DFT results

At the TASK level, interstitial C near the interface of nitrided SiO2 on the polar faces of 4H-SiC (0.6 Å into the amorphous SiO2 from interface 2, the C face, (000-1), of 4H-SiC against nitrided SiO2, bonded to 1 N + 1 O + 1 Si at charge +2, bonded to 1 N + 1 O + 2 Si at charge -2) (remark: one site in one model; one charge is only metastable; its depth differs with its charge; the same calculation in HSE06 missed its lab check) shows a transition level above valence band of 4H-SiC (+2/+1) of -0.03 eV.